First-principles data

a-InGaZnO (In:Ga:Zn = 2:3:1), Ga atom (bonded to 4 O; 3.42 Å from the defect) at an O vacancy holding one H (charge +1; as H on metal; the missing O was bonded to 1 In and 2 Ga; nearest metals Ga at 1.8 Å, In at 2.2 Å, Ga at 2.9 Å, Ga at 3.4 Å and Ga at 3.6 Å)
functional: LAK on r²SCAN geometries
remark: such values missed their lab check; a learned potential made the glass; includes a lasting rearrangement of the glass
quadrupole coupling C_Q of ⁷¹Ga: 11.9 MHz

a-InGaZnO (In:Ga:Zn = 1:4:1), Ga atom (bonded to 6 O; to 5 O without the defect; 3.71 Å from the defect) at an O vacancy (charge +2; the missing O was bonded to 1 In and 2 Ga; nearest metals Ga at 2.1 Å, Ga at 2.3 Å, Ga at 2.5 Å, In at 2.9 Å and Ga at 2.9 Å)
functional: r²SCAN
remark: such values missed their lab check; a learned potential made the glass
quadrupole coupling C_Q of ⁷¹Ga: -20.1 MHz
field-gradient asymmetry η: 0.59

a-InGaZnO (In:Ga:Zn = 1:3:2), Ga atom (bonded to 4 O; 2.39 Å from the defect) at interstitial H (charge +1; as a hydroxyl; nearest metals Ga at 2.4 Å, Zn at 2.5 Å, Zn at 2.8 Å, Zn at 2.9 Å and Zn at 2.9 Å)
functional: LAK on r²SCAN geometries
remark: such values missed their lab check; a learned potential made the glass
quadrupole coupling C_Q of ⁷¹Ga: 8.9 MHz

a-Ga-Zn-O (cation ratio Ga:Zn = 1:1), Ga atom (bonded to 4 O; 3.64 Å from the defect) at an O vacancy holding one H (charge -1; as H on metal; the missing O was bonded to 2 Ga and 2 Zn; nearest metals Ga at 1.3 Å, Zn at 1.8 Å, Zn at 2.1 Å, Zn at 3.2 Å and Zn at 3.4 Å)
functional: HSE06 on r²SCAN geometries
remark: such values missed their lab check; a learned potential made the glass; metals trap two of the electrons, and in HSE06 such forms are almost never as stable as charge +1
quadrupole coupling C_Q of ⁷¹Ga: -17.5 MHz

low-density a-InGaZnO4 (ρ = 5.24 g/cm³), Ga atom (bonded to 4 O; 3.34 Å from the defect) at interstitial H (charge -1; as a hydroxyl; nearest metals Zn at 2.4 Å, In at 2.6 Å, In at 3.0 Å, Ga at 3.2 Å and Ga at 3.2 Å)
functional: HSE06 on r²SCAN geometries
remark: such values missed their lab check; a learned potential made the glass; metals trap two of the electrons, and in HSE06 such forms are almost never as stable as charge +1; includes a lasting rearrangement of the glass; the sign means little, as η is near 1
quadrupole coupling C_Q of ⁷¹Ga: 15.5 MHz

amorphous Ga2O3, Ga atom (with a share of the trapped electrons; neighbours O at 1.90, 1.90 and 1.93 Å; nearest metal Ga at 2.60 Å; 1.36 Å from the defect) at an O vacancy (charge 0; the missing O was bonded to 3 Ga; nearest metals Ga at 1.4 Å, Ga at 1.6 Å, Ga at 2.1 Å, Ga at 3.0 Å and Ga at 3.4 Å)
functional: HSE06 on r²SCAN geometries
remark: such values missed their lab check; a learned potential made the glass
quadrupole coupling C_Q of ⁷¹Ga: -19.3 MHz
field-gradient asymmetry η: 0.76

amorphous In-Ga oxide (In:Ga = 1:1), Ga atom (bonded to 4 O; 2.71 Å from the defect) at an O vacancy (charge +2; the missing O was bonded to 2 In and 1 Ga; nearest metals Ga at 2.5 Å, In at 2.5 Å, In at 2.6 Å, Ga at 2.7 Å and In at 3.4 Å)
functional: HSE06 on r²SCAN geometries
remark: such values missed their lab check; a learned potential made the glass; the sign means little, as η is near 1
quadrupole coupling C_Q of ⁷¹Ga: 14.7 MHz

a-InGaZnO (In:Ga:Zn = 1:3:6), Ga atom (bonded to 4 O; 3.55 Å from the defect) at an O vacancy holding one H (charge -1; as H on metal; the missing O was bonded to 1 In, 1 Ga and 2 Zn; nearest metals Ga at 1.9 Å, Zn at 2.0 Å, Zn at 2.3 Å, In at 2.9 Å and Zn at 3.5 Å)
functional: LAK on r²SCAN geometries
remark: such values missed their lab check; a learned potential made the glass; it may ionize in a larger cell; metals trap two of the electrons, and in HSE06 such forms are almost never as stable as charge +1
quadrupole coupling C_Q of ⁷¹Ga: 23.8 MHz

a-InGaZnO (In:Ga:Zn = 3:2:1), Ga atom (bonded to 5 O at 1.86 to 2.24 Å), defect-free, quenched sample 2
functional: r²SCAN with semicore states
remark: such values missed their lab check; a learned potential made the glass
quadrupole coupling C_Q of ⁷¹Ga: 11.6 MHz

a-InGaZnO (In:Ga:Zn = 2:2:1), Ga atom (neighbours O at 1.86, 1.87, 1.89 and 1.91 Å; nearest metal Ga at 2.85 Å; 2.8 Å from the defect) at interstitial H (charge +1; as a hydroxyl; nearest metals Ga at 2.4 Å, Zn at 2.5 Å, Ga at 2.5 Å, Ga at 2.8 Å and In at 2.9 Å)
functional: HSE06 on r²SCAN geometries
remark: such values missed their lab check; a learned potential made the glass; includes a lasting rearrangement of the glass
quadrupole coupling C_Q of ⁷¹Ga: 26.6 MHz
field-gradient asymmetry η: 0.60

a-InGaZnO (In:Ga:Zn = 2:1:1), Ga atom (bonded to 4 O; 3.45 Å from the defect) at interstitial H (charge -1; as a hydroxyl; nearest metals In at 2.8 Å, In at 2.8 Å, In at 2.9 Å, In at 3.0 Å and In at 3.1 Å)
functional: HSE06 on r²SCAN geometries
remark: such values missed their lab check; a learned potential made the glass; it may ionize in a larger cell; metals trap two of the electrons, and in HSE06 such forms are almost never as stable as charge +1; includes a lasting rearrangement of the glass
quadrupole coupling C_Q of ⁷¹Ga: 26.1 MHz

a-InGaZnO (In:Ga:Zn = 1:1:2), Ga atom (bonded to 5 O at 1.89 to 2.02 Å), defect-free, quenched sample 4
functional: LAK on r²SCAN geometries
remark: such values missed their lab check; a learned potential made the glass
quadrupole coupling C_Q of ⁷¹Ga: -23.7 MHz